First-principles data

r²SCAN run on PbRuO3 (space group Pnma), at 6 GPa (remark: doubtful) finished: average volume per atom = 12.0 Å³ per atom
PET-OMat-S (machine-learned potential) run on Ca6Fe2O (space group Fm-3m) finished: isotropic aggregate V_P = 4.441 km/s, transverse wave speed c_T in a polycrystalline solid = 2.708 km/s, Debye temperature derived from elastic moduli = 292.4 K
SevenNet-0 (machine-learned potential) run on GaScO3 (space group Cmcm) finished: lowest zone-centre optic mode frequency (negative when imaginary) = 98.89 cm⁻¹
r²SCAN run on SrMgIn2Ga2 (space group P-3m1) finished: calculated bandgap energy = 0.00 eV
optB86b-vdW run on MnRh2In (space group P4/mmm), -1% biaxial strain in the (001) plane finished: average volume per atom = 15.0 Å³ per atom
r²SCAN run on Ti2Au3 (space group Cmcm) finished: average volume per atom = 16.9 Å³ per atom
PBEsol+DMFT run on Co2PdFe2 (space group C2/m) finished: max. long-lived d moment (PM state) = 2.338 μB, maximum short-time (τ = 0) d-shell moment = 2.640 μB
SevenNet-l3i5 (machine-learned potential) run on Sr2RhCdN (space group P4/mmm) finished: average volume per atom = 23.7 Å³ per atom
MACE-MPA-0 (machine-learned potential) run on MgCd4S3Se2 (space group R3m) finished: formation energy from the elements = -0.78 eV/atom
r²SCAN run on NaCuMnSe2 (space group Cm) finished: lattice constant a = 7.085 Å, unit-cell edge length b = 4.093 Å, cell parameter along the c axis = 7.145 Å, calculated density = 4.799 g/cm^3, mean NN distance = 2.579 Å, conventional unit cell angle β = 90.05 degrees
r²SCAN run on Na4HgP2 (space group R-3m), -0.75% uniaxial strain along [0001] finished: directionally averaged hole effective mass (harmonic mean) = 0.828 m0, E_strain = 0.108 meV per atom, uniaxial stress (+ tensile, − compressive) = -0.712 GPa
r²SCAN run on Zr2NbVO8F2 (space group Cm) finished: calculated bandgap energy = 3.36 eV
HSE06 run on Cu2CdSiTe3S (space group Pc) finished: average volume per atom = 25.8 Å³ per atom
HSE06+D3(BJ) run on HfZr3S3Se5 (space group Cm), at 4 GPa finished: calculated bandgap energy = 0.69 eV
HSE06 run on Al4ZrTi2O12 (space group R-3), -1.5% uniaxial strain along [11-20] finished: calculated minimum direct band gap = 5.026 eV
rev-vdW-DF2 run on Ti2TaS2Se4 (space group P3m1) finished: formation energy from the elements = -1.06 eV/atom
HSE06 run on AgF, 2D form, +2% biaxial strain in its plane finished: E_vac − E_VBM = 6.69 eV
OFR2 run on Zr6WSb2 (space group P-62m) finished: formation energy from the elements = -0.44 eV/atom
MACE-MPA-0 (machine-learned potential) run on SnGe4Se3Te2 (space group I4mm), -1% biaxial strain in the (110) plane finished: average volume per atom = 25.7 Å³ per atom
LDA+SOC run on CoRhPtNi (space group Pmmm) finished: magnetic moment per atom = 0.77 μB/atom
PBEsol run on In2SnF6 (space group Fm-3m) finished: average volume per atom = 17.5 Å³ per atom
HSE06 run on GaAlNAs (space group P3m1) (remark: doubtful: it includes the strain energy of another functional's geometry) finished: formation energy from the elements = -0.32 eV/atom
optB88-vdW run on ordered HfSi0.5Ge0.5 (space group Fm-3m), at 12 GPa finished: calculated bandgap energy = 0.00 eV
PBEsol+DMFT run on Mn4Fe2PbAs (space group P-4m2) finished: calculated bandgap energy = 0.00 eV